Simulation summary

MoSSe (P-6m2) (P-6m2 ordering, 30% unlike pairs) was studied in r²SCAN+D3(BJ), where its total energy minus that of the P-6m2 configuration in which 35% of pairs are unlike equals 1.579 meV/atom.